First-principles data

Within r2SCAN with HSE06's shift, amorphous Ge–As–Te–Se (20 at.% Ge, 5 at.% As, 30 at.% Te and 45 at.% Se) (remark: a learned potential made the glass; this method failed a lab check: Tauc gap, between like materials) is found to have a calculated Tauc gap of 1.14 eV.

Within r2SCAN meta-GGA, La–Ti–Ca–W glass (44 at.% La, 26 at.% Ti, 24 at.% Ca and 6 at.% W) (remark: a learned potential made the glass) is found to have a density of 4.867 g/cm³, a mean coordination of 11.9, a mean bond length of 3.530 Å and a formation energy of 0.239 eV/atom.

amorphous Sb–Te–S (60 at.% Sb, 19 at.% Te and 21 at.% S) was studied in r2SCAN meta-GGA (remark: a learned potential made the glass), where its static dielectric constant equals 33.9.

amorphous Si50Ca42Al8 oxynitride with 40% N was studied in r2SCAN with HSE06's shift (remark: a learned potential made the glass), where its calculated Tauc gap equals 4.87 eV and its refractive index at 633 nm equals 1.821.

amorphous ZnWInOx (Zn:W:In = 64:20:16) was studied in r2SCAN with HSE06's shift (remark: a learned potential made the glass), where its refractive index at 633 nm equals 2.012.

amorphous ZrTiPbOx (Zr:Ti:Pb = 50:30:20) was studied in r2SCAN with HSE06's shift (remark: a learned potential made the glass), where its calculated Tauc gap equals 4.01 eV and its refractive index at 633 nm equals 2.255.

Within r2SCAN with HSE06's shift, amorphous Si-Y-O-N (cation ratio Si:Y = 60:40, N/(N+O) = 0.33) (remark: a learned potential made the glass) is found to have a calculated Tauc gap of 4.76 eV and a refractive index at 633 nm of 1.880.

Within r2SCAN meta-GGA, amorphous Zr50N31Al19 (remark: a learned potential made the glass) is found to have a density of 5.678 g/cm³, a mean coordination of 10.1, a mean bond length of 2.817 Å and a formation energy of -1.07 eV/atom.

Within r2SCAN meta-GGA, amorphous Al-Si-B-O-N (cation ratio Al:Si:B = 39:35:26, N/(N+O) = 0.12) (remark: a learned potential made the glass) is found to have a static dielectric constant of 5.92.

amorphous Ta-Si-La-O-N (cation ratio Ta:Si:La = 44:36:20, N/(N+O) = 0.4) was studied in r2SCAN meta-GGA (remark: a learned potential made the glass), where its formation energy equals -2.281 eV/atom.

Within r2SCAN+rVV10, amorphous Si91Al9 oxynitride with 70% N (remark: a learned potential made the glass) is found to have a density of 2.938 g/cm³, a Young's modulus of 202 GPa, a mean coordination of the cations of 4.05, a mean bond length of 1.729 Å and a formation energy of -1.57 eV/atom.

amorphous Hf56Si35Al9 oxynitride with 50% N was studied in r2SCAN+rVV10 (remark: a learned potential made the glass), where its density equals 7.199 g/cm³, its Young's modulus equals 167 GPa, its mean coordination of the cations equals 5.15, its mean bond length equals 2.003 Å and its formation energy equals -2.39 eV/atom.

Within r2SCAN with HSE06's shift, amorphous titanium dioxide (remark: a learned potential made the glass) is found to have a calculated Tauc gap of 3.94 eV and a refractive index at 633 nm of 2.464.

Within r2SCAN meta-GGA, amorphous Al39Si35Mg26 oxide (remark: a learned potential made the glass) is found to have a formation energy of -3.006 eV/atom.

amorphous AlYLaSiOx (Al:Y:La:Si = 40.5:36:17:6.5) was studied in r2SCAN meta-GGA (remark: a learned potential made the glass), where its formation energy equals -3.461 eV/atom.

Within r2SCAN+D3, amorphous Ge–Si–As–Te–Se (18 at.% Ge, 10 at.% Si, 27 at.% As, 36.9 at.% Te and 8.1 at.% Se) (remark: a learned potential made the glass) is found to have a formation energy of 0.0244 eV/atom.